Simulation summary

formula & system & method & mean Cl–Ga distance over 4 neighbors of the defect Cl atom in a 72-site cell with one k-point [Å] \\
\hline
alpha-GaN & Cl_N, charge +2, C3v symmetry & RPBE at r²SCAN's lattice & 2.367 \\